Calculated properties

gaseous La(SH)3 (name: tris(sulfanyl)lanthanum) was studied in binary-encounter-Bethe (BEB) theory on Hartree-Fock orbitals with an ωB97M-V threshold (remark: not checked against measurements; Hartree-Fock's electronic state may differ from DFT's), where its electron-impact ionisation rate coefficient for Maxwellian electrons at kT = 2 eV equals 8.1e-16 m³/s, its electron-impact ionisation rate coefficient for Maxwellian electrons at kT = 3 eV equals 5.9e-15 m³/s, its electron-impact ionisation rate coefficient for Maxwellian electrons at kT = 5 eV equals 3.4e-14 m³/s and its electron-impact ionisation rate coefficient for Maxwellian electrons at kT = 10 eV equals 1.5e-13 m³/s.
Within binary-encounter-Bethe (BEB) theory on Hartree-Fock orbitals with an ωB97M-V threshold, gaseous MoCl(NCMe) (name: (acetonitrile)chloromolybdenum) (remark: not checked against measurements; Hartree-Fock's electronic state may differ from DFT's; a ground state's spin is unsure) is found to have an electron-impact ionisation rate coefficient for Maxwellian electrons at kT = 2 eV of 1.1e-15 m³/s, an electron-impact ionisation rate coefficient for Maxwellian electrons at kT = 3 eV of 6.4e-15 m³/s, an electron-impact ionisation rate coefficient for Maxwellian electrons at kT = 5 eV of 3.1e-14 m³/s and an electron-impact ionisation rate coefficient for Maxwellian electrons at kT = 10 eV of 1.3e-13 m³/s.
Within binary-encounter-Bethe (BEB) theory on Hartree-Fock orbitals with an ωB97M-V threshold, gaseous PH2Et (name: ethylphosphine) (remark: not checked against measurements) is found to have an electron-impact ionisation rate coefficient for Maxwellian electrons at kT = 2 eV of 2.8e-16 m³/s, an electron-impact ionisation rate coefficient for Maxwellian electrons at kT = 3 eV of 2.2e-15 m³/s, an electron-impact ionisation rate coefficient for Maxwellian electrons at kT = 5 eV of 1.4e-14 m³/s and an electron-impact ionisation rate coefficient for Maxwellian electrons at kT = 10 eV of 7.1e-14 m³/s.
gaseous Sn(vinyl)4 (name: tetravinyltin) was studied in binary-encounter-Bethe (BEB) theory on Hartree-Fock orbitals with an ωB97M-V threshold (remark: not checked against measurements), where its electron-impact ionisation rate coefficient for Maxwellian electrons at kT = 2 eV equals 8e-16 m³/s, its electron-impact ionisation rate coefficient for Maxwellian electrons at kT = 3 eV equals 6e-15 m³/s, its electron-impact ionisation rate coefficient for Maxwellian electrons at kT = 5 eV equals 3.6e-14 m³/s and its electron-impact ionisation rate coefficient for Maxwellian electrons at kT = 10 eV equals 1.7e-13 m³/s.
gaseous ZrF4(OH2) (name: aquatetrafluorozirconium) was studied in binary-encounter-Bethe (BEB) theory on Hartree-Fock orbitals with an ωB97M-V threshold (remark: not checked against measurements; its ionization threshold is unsure; Hartree-Fock's electronic state may differ from DFT's), where its electron-impact ionisation rate coefficient for Maxwellian electrons at kT = 2 eV equals 1.5e-17 m³/s, its electron-impact ionisation rate coefficient for Maxwellian electrons at kT = 3 eV equals 2.9e-16 m³/s, its electron-impact ionisation rate coefficient for Maxwellian electrons at kT = 5 eV equals 3.8e-15 m³/s and its electron-impact ionisation rate coefficient for Maxwellian electrons at kT = 10 eV equals 3.4e-14 m³/s.
Within binary-encounter-Bethe (BEB) theory on Hartree-Fock orbitals with an ωB97M-V threshold, gaseous ScCl2(SH) (name: dichloro(sulfanyl)scandium) (remark: not checked against measurements; Hartree-Fock's electronic state may differ from DFT's) is found to have an electron-impact ionisation rate coefficient for Maxwellian electrons at kT = 2 eV of 2.8e-16 m³/s, an electron-impact ionisation rate coefficient for Maxwellian electrons at kT = 3 eV of 2.6e-15 m³/s, an electron-impact ionisation rate coefficient for Maxwellian electrons at kT = 5 eV of 1.8e-14 m³/s and an electron-impact ionisation rate coefficient for Maxwellian electrons at kT = 10 eV of 9.6e-14 m³/s.
Within binary-encounter-Bethe (BEB) theory on Hartree-Fock orbitals with an ωB97M-V threshold, gaseous SiH3(NC4H8) (name: (pyrrolidino)silane) (remark: not checked against measurements) is found to have an electron-impact ionisation rate coefficient for Maxwellian electrons at kT = 2 eV of 4.2e-16 m³/s, an electron-impact ionisation rate coefficient for Maxwellian electrons at kT = 3 eV of 3.1e-15 m³/s, an electron-impact ionisation rate coefficient for Maxwellian electrons at kT = 5 eV of 2e-14 m³/s and an electron-impact ionisation rate coefficient for Maxwellian electrons at kT = 10 eV of 1.1e-13 m³/s.
gaseous MoO2H (name: hydridodioxomolybdenum) was studied in binary-encounter-Bethe (BEB) theory on Hartree-Fock orbitals with an ωB97M-V threshold (remark: not checked against measurements; Hartree-Fock's electronic state may differ from DFT's), where its electron-impact ionisation rate coefficient for Maxwellian electrons at kT = 2 eV equals 1.1e-16 m³/s, its electron-impact ionisation rate coefficient for Maxwellian electrons at kT = 3 eV equals 1e-15 m³/s, its electron-impact ionisation rate coefficient for Maxwellian electrons at kT = 5 eV equals 7.5e-15 m³/s and its electron-impact ionisation rate coefficient for Maxwellian electrons at kT = 10 eV equals 4.3e-14 m³/s.
gaseous Al(NMe2)2 (name: bis(dimethylamido)aluminium) was studied in binary-encounter-Bethe (BEB) theory on Hartree-Fock orbitals with an ωB97M-V threshold (remark: not checked against measurements), where its electron-impact ionisation rate coefficient for Maxwellian electrons at kT = 2 eV equals 9.8e-16 m³/s, its electron-impact ionisation rate coefficient for Maxwellian electrons at kT = 3 eV equals 5.6e-15 m³/s, its electron-impact ionisation rate coefficient for Maxwellian electrons at kT = 5 eV equals 2.9e-14 m³/s and its electron-impact ionisation rate coefficient for Maxwellian electrons at kT = 10 eV equals 1.4e-13 m³/s.
gaseous In(OMe)3 (name: trimethoxoindium) was studied in binary-encounter-Bethe (BEB) theory on Hartree-Fock orbitals with an ωB97M-V threshold (remark: not checked against measurements), where its electron-impact ionisation rate coefficient for Maxwellian electrons at kT = 2 eV equals 4e-16 m³/s, its electron-impact ionisation rate coefficient for Maxwellian electrons at kT = 3 eV equals 3.1e-15 m³/s, its electron-impact ionisation rate coefficient for Maxwellian electrons at kT = 5 eV equals 2e-14 m³/s and its electron-impact ionisation rate coefficient for Maxwellian electrons at kT = 10 eV equals 1.1e-13 m³/s.
Within binary-encounter-Bethe (BEB) theory on Hartree-Fock orbitals with an ωB97M-V threshold, gaseous RuI(CO)4 (name: tetracarbonyliodoruthenium) (remark: not checked against measurements; Hartree-Fock's electronic state may differ from DFT's) is found to have an electron-impact ionisation rate coefficient for Maxwellian electrons at kT = 2 eV of 8.8e-16 m³/s, an electron-impact ionisation rate coefficient for Maxwellian electrons at kT = 3 eV of 5.5e-15 m³/s, an electron-impact ionisation rate coefficient for Maxwellian electrons at kT = 5 eV of 2.9e-14 m³/s and an electron-impact ionisation rate coefficient for Maxwellian electrons at kT = 10 eV of 1.3e-13 m³/s.
Within binary-encounter-Bethe (BEB) theory on Hartree-Fock orbitals with an ωB97M-V threshold, gaseous MoO(Me-amd) (name: (N,N'-dimethylacetamidinato)oxomolybdenum) (remark: not checked against measurements; Hartree-Fock's electronic state may differ from DFT's) is found to have an electron-impact ionisation rate coefficient for Maxwellian electrons at kT = 2 eV of 8.6e-16 m³/s, an electron-impact ionisation rate coefficient for Maxwellian electrons at kT = 3 eV of 4.9e-15 m³/s, an electron-impact ionisation rate coefficient for Maxwellian electrons at kT = 5 eV of 2.6e-14 m³/s and an electron-impact ionisation rate coefficient for Maxwellian electrons at kT = 10 eV of 1.3e-13 m³/s.
gaseous AlMe3(NH3) (name: amminetrimethylaluminium) was studied in binary-encounter-Bethe (BEB) theory on Hartree-Fock orbitals with an ωB97M-V threshold (remark: not checked against measurements), where its electron-impact ionisation rate coefficient for Maxwellian electrons at kT = 2 eV equals 6e-16 m³/s, its electron-impact ionisation rate coefficient for Maxwellian electrons at kT = 3 eV equals 4.2e-15 m³/s, its electron-impact ionisation rate coefficient for Maxwellian electrons at kT = 5 eV equals 2.5e-14 m³/s and its electron-impact ionisation rate coefficient for Maxwellian electrons at kT = 10 eV equals 1.2e-13 m³/s.
Within binary-encounter-Bethe (BEB) theory on Hartree-Fock orbitals with an ωB97M-V threshold, gaseous Ti(SiCl3)Cl3 (name: trichloro(trichlorosilyl)titanium) (remark: not checked against measurements; Hartree-Fock's electronic state may differ from DFT's) is found to have an electron-impact ionisation rate coefficient for Maxwellian electrons at kT = 2 eV of 2.9e-16 m³/s, an electron-impact ionisation rate coefficient for Maxwellian electrons at kT = 3 eV of 3.1e-15 m³/s, an electron-impact ionisation rate coefficient for Maxwellian electrons at kT = 5 eV of 2.5e-14 m³/s and an electron-impact ionisation rate coefficient for Maxwellian electrons at kT = 10 eV of 1.5e-13 m³/s.
gaseous Al(O2CH)3 (name: tris(formato)aluminium) was studied in binary-encounter-Bethe (BEB) theory on Hartree-Fock orbitals with an ωB97M-V threshold (remark: not checked against measurements), where its electron-impact ionisation rate coefficient for Maxwellian electrons at kT = 2 eV equals 8.8e-17 m³/s, its electron-impact ionisation rate coefficient for Maxwellian electrons at kT = 3 eV equals 1.1e-15 m³/s, its electron-impact ionisation rate coefficient for Maxwellian electrons at kT = 5 eV equals 1e-14 m³/s and its electron-impact ionisation rate coefficient for Maxwellian electrons at kT = 10 eV equals 7.1e-14 m³/s.
gaseous Ni(C2H4)(CO) (name: carbonyl(ethylene)nickel) was studied in binary-encounter-Bethe (BEB) theory on Hartree-Fock orbitals with an ωB97M-V threshold (remark: not checked against measurements; its ionization threshold is unsure; Hartree-Fock's electronic state may differ from DFT's), where its electron-impact ionisation rate coefficient for Maxwellian electrons at kT = 2 eV equals 3.7e-16 m³/s, its electron-impact ionisation rate coefficient for Maxwellian electrons at kT = 3 eV equals 2.2e-15 m³/s, its electron-impact ionisation rate coefficient for Maxwellian electrons at kT = 5 eV equals 1.3e-14 m³/s and its electron-impact ionisation rate coefficient for Maxwellian electrons at kT = 10 eV equals 6.5e-14 m³/s.
gaseous Ti(tBu)Cl3 (name: (tert-butyl)trichlorotitanium) was studied in binary-encounter-Bethe (BEB) theory on Hartree-Fock orbitals with an ωB97M-V threshold (remark: not checked against measurements; Hartree-Fock's electronic state may differ from DFT's), where its electron-impact ionisation rate coefficient for Maxwellian electrons at kT = 2 eV equals 3.2e-16 m³/s, its electron-impact ionisation rate coefficient for Maxwellian electrons at kT = 3 eV equals 3.2e-15 m³/s, its electron-impact ionisation rate coefficient for Maxwellian electrons at kT = 5 eV equals 2.4e-14 m³/s and its electron-impact ionisation rate coefficient for Maxwellian electrons at kT = 10 eV equals 1.4e-13 m³/s.
Within binary-encounter-Bethe (BEB) theory on Hartree-Fock orbitals with an ωB97M-V threshold, gaseous SiMe3(Me-amd) (name: (N,N'-dimethylacetamidinato)trimethylsilane) (remark: not checked against measurements) is found to have an electron-impact ionisation rate coefficient for Maxwellian electrons at kT = 2 eV of 7e-16 m³/s, an electron-impact ionisation rate coefficient for Maxwellian electrons at kT = 3 eV of 5e-15 m³/s, an electron-impact ionisation rate coefficient for Maxwellian electrons at kT = 5 eV of 3.2e-14 m³/s and an electron-impact ionisation rate coefficient for Maxwellian electrons at kT = 10 eV of 1.7e-13 m³/s.
Within binary-encounter-Bethe (BEB) theory on Hartree-Fock orbitals with an ωB97M-V threshold, gaseous RuCpCl(CO)2 (name: dicarbonylchloro(cyclopentadienyl)ruthenium) (remark: not checked against measurements; Hartree-Fock's electronic state may differ from DFT's) is found to have an electron-impact ionisation rate coefficient for Maxwellian electrons at kT = 2 eV of 7e-16 m³/s, an electron-impact ionisation rate coefficient for Maxwellian electrons at kT = 3 eV of 4.9e-15 m³/s, an electron-impact ionisation rate coefficient for Maxwellian electrons at kT = 5 eV of 3e-14 m³/s and an electron-impact ionisation rate coefficient for Maxwellian electrons at kT = 10 eV of 1.5e-13 m³/s.
Within binary-encounter-Bethe (BEB) theory on Hartree-Fock orbitals with an ωB97M-V threshold, gaseous AlH(OiPr) (name: hydrido(isopropoxo)aluminium) (remark: not checked against measurements) is found to have an electron-impact ionisation rate coefficient for Maxwellian electrons at kT = 2 eV of 6.1e-16 m³/s, an electron-impact ionisation rate coefficient for Maxwellian electrons at kT = 3 eV of 3.5e-15 m³/s, an electron-impact ionisation rate coefficient for Maxwellian electrons at kT = 5 eV of 1.9e-14 m³/s and an electron-impact ionisation rate coefficient for Maxwellian electrons at kT = 10 eV of 9.3e-14 m³/s.
gaseous Ir(C5Me5) (name: (pentamethylcyclopentadienyl)iridium) was studied in binary-encounter-Bethe (BEB) theory on Hartree-Fock orbitals with an ωB97M-V threshold (remark: not checked against measurements; Hartree-Fock's electronic state may differ from DFT's; a ground state's spin is unsure), where its electron-impact ionisation rate coefficient for Maxwellian electrons at kT = 2 eV equals 2.5e-15 m³/s, its electron-impact ionisation rate coefficient for Maxwellian electrons at kT = 3 eV equals 1.2e-14 m³/s, its electron-impact ionisation rate coefficient for Maxwellian electrons at kT = 5 eV equals 5.3e-14 m³/s and its electron-impact ionisation rate coefficient for Maxwellian electrons at kT = 10 eV equals 2.3e-13 m³/s.
gaseous SbMe2(SMe) (name: (methanethiolato)dimethylantimony) was studied in binary-encounter-Bethe (BEB) theory on Hartree-Fock orbitals with an ωB97M-V threshold (remark: not checked against measurements), where its electron-impact ionisation rate coefficient for Maxwellian electrons at kT = 2 eV equals 8.7e-16 m³/s, its electron-impact ionisation rate coefficient for Maxwellian electrons at kT = 3 eV equals 5.6e-15 m³/s, its electron-impact ionisation rate coefficient for Maxwellian electrons at kT = 5 eV equals 3.1e-14 m³/s and its electron-impact ionisation rate coefficient for Maxwellian electrons at kT = 10 eV equals 1.4e-13 m³/s.
Within binary-encounter-Bethe (BEB) theory on Hartree-Fock orbitals with an ωB97M-V threshold, gaseous Mo(EtCp) (name: (ethylcyclopentadienyl)molybdenum) (remark: not checked against measurements; Hartree-Fock's electronic state may differ from DFT's) is found to have an electron-impact ionisation rate coefficient for Maxwellian electrons at kT = 2 eV of 2.3e-15 m³/s, an electron-impact ionisation rate coefficient for Maxwellian electrons at kT = 3 eV of 1e-14 m³/s, an electron-impact ionisation rate coefficient for Maxwellian electrons at kT = 5 eV of 4.4e-14 m³/s and an electron-impact ionisation rate coefficient for Maxwellian electrons at kT = 10 eV of 1.8e-13 m³/s.
Within binary-encounter-Bethe (BEB) theory on Hartree-Fock orbitals with an ωB97M-V threshold, gaseous GaH2I (name: dihydridoiodogallium) (remark: not checked against measurements) is found to have an electron-impact ionisation rate coefficient for Maxwellian electrons at kT = 2 eV of 4.5e-16 m³/s, an electron-impact ionisation rate coefficient for Maxwellian electrons at kT = 3 eV of 3.3e-15 m³/s, an electron-impact ionisation rate coefficient for Maxwellian electrons at kT = 5 eV of 1.8e-14 m³/s and an electron-impact ionisation rate coefficient for Maxwellian electrons at kT = 10 eV of 8.1e-14 m³/s.
gaseous Ir(cod) (name: (1,5-cyclooctadiene)iridium) was studied in binary-encounter-Bethe (BEB) theory on Hartree-Fock orbitals with an ωB97M-V threshold (remark: not checked against measurements; Hartree-Fock's electronic state may differ from DFT's), where its electron-impact ionisation rate coefficient for Maxwellian electrons at kT = 2 eV equals 1.7e-15 m³/s, its electron-impact ionisation rate coefficient for Maxwellian electrons at kT = 3 eV equals 9.2e-15 m³/s, its electron-impact ionisation rate coefficient for Maxwellian electrons at kT = 5 eV equals 4.6e-14 m³/s and its electron-impact ionisation rate coefficient for Maxwellian electrons at kT = 10 eV equals 2e-13 m³/s.
gaseous SeCl(OiPr) (name: chloro(isopropoxo)selenium) was studied in binary-encounter-Bethe (BEB) theory on Hartree-Fock orbitals with an ωB97M-V threshold (remark: not checked against measurements), where its electron-impact ionisation rate coefficient for Maxwellian electrons at kT = 2 eV equals 4.2e-16 m³/s, its electron-impact ionisation rate coefficient for Maxwellian electrons at kT = 3 eV equals 3.1e-15 m³/s, its electron-impact ionisation rate coefficient for Maxwellian electrons at kT = 5 eV equals 2e-14 m³/s and its electron-impact ionisation rate coefficient for Maxwellian electrons at kT = 10 eV equals 1.1e-13 m³/s.
gaseous Te(OH)(OiPr) (name: hydroxo(isopropoxo)tellurium) was studied in binary-encounter-Bethe (BEB) theory on Hartree-Fock orbitals with an ωB97M-V threshold (remark: not checked against measurements), where its electron-impact ionisation rate coefficient for Maxwellian electrons at kT = 2 eV equals 6e-16 m³/s, its electron-impact ionisation rate coefficient for Maxwellian electrons at kT = 3 eV equals 3.8e-15 m³/s, its electron-impact ionisation rate coefficient for Maxwellian electrons at kT = 5 eV equals 2.2e-14 m³/s and its electron-impact ionisation rate coefficient for Maxwellian electrons at kT = 10 eV equals 1.1e-13 m³/s.
gaseous AlCl(NH2) (name: amidochloroaluminium) was studied in binary-encounter-Bethe (BEB) theory on Hartree-Fock orbitals with an ωB97M-V threshold (remark: not checked against measurements), where its electron-impact ionisation rate coefficient for Maxwellian electrons at kT = 2 eV equals 4.2e-16 m³/s, its electron-impact ionisation rate coefficient for Maxwellian electrons at kT = 3 eV equals 2.7e-15 m³/s, its electron-impact ionisation rate coefficient for Maxwellian electrons at kT = 5 eV equals 1.5e-14 m³/s and its electron-impact ionisation rate coefficient for Maxwellian electrons at kT = 10 eV equals 6.9e-14 m³/s.
Within binary-encounter-Bethe (BEB) theory on Hartree-Fock orbitals with an ωB97M-V threshold, gaseous GeMe(OH) (name: hydroxo(methyl)germanium) (remark: not checked against measurements) is found to have an electron-impact ionisation rate coefficient for Maxwellian electrons at kT = 2 eV of 3.6e-16 m³/s, an electron-impact ionisation rate coefficient for Maxwellian electrons at kT = 3 eV of 2.3e-15 m³/s, an electron-impact ionisation rate coefficient for Maxwellian electrons at kT = 5 eV of 1.3e-14 m³/s and an electron-impact ionisation rate coefficient for Maxwellian electrons at kT = 10 eV of 6.1e-14 m³/s.
gaseous VBr4 (name: vanadium tetrabromide) was studied in binary-encounter-Bethe (BEB) theory on Hartree-Fock orbitals with an ωB97M-V threshold (remark: not checked against measurements; its ionization threshold is unsure; Hartree-Fock's electronic state may differ from DFT's), where its electron-impact ionisation rate coefficient for Maxwellian electrons at kT = 2 eV equals 5.1e-16 m³/s, its electron-impact ionisation rate coefficient for Maxwellian electrons at kT = 3 eV equals 4.2e-15 m³/s, its electron-impact ionisation rate coefficient for Maxwellian electrons at kT = 5 eV equals 2.8e-14 m³/s and its electron-impact ionisation rate coefficient for Maxwellian electrons at kT = 10 eV equals 1.4e-13 m³/s.
gaseous AgCl (name: silver monochloride) was studied in binary-encounter-Bethe (BEB) theory on Hartree-Fock orbitals with an ωB97M-V threshold (remark: not checked against measurements; Hartree-Fock's electronic state may differ from DFT's), where its electron-impact ionisation rate coefficient for Maxwellian electrons at kT = 2 eV equals 3.5e-16 m³/s, its electron-impact ionisation rate coefficient for Maxwellian electrons at kT = 3 eV equals 2.6e-15 m³/s, its electron-impact ionisation rate coefficient for Maxwellian electrons at kT = 5 eV equals 1.5e-14 m³/s and its electron-impact ionisation rate coefficient for Maxwellian electrons at kT = 10 eV equals 6.9e-14 m³/s.
gaseous GaMe2(vinyl) (name: dimethyl(vinyl)gallium) was studied in binary-encounter-Bethe (BEB) theory on Hartree-Fock orbitals with an ωB97M-V threshold (remark: not checked against measurements), where its electron-impact ionisation rate coefficient for Maxwellian electrons at kT = 2 eV equals 3.7e-16 m³/s, its electron-impact ionisation rate coefficient for Maxwellian electrons at kT = 3 eV equals 2.9e-15 m³/s, its electron-impact ionisation rate coefficient for Maxwellian electrons at kT = 5 eV equals 1.9e-14 m³/s and its electron-impact ionisation rate coefficient for Maxwellian electrons at kT = 10 eV equals 9.7e-14 m³/s.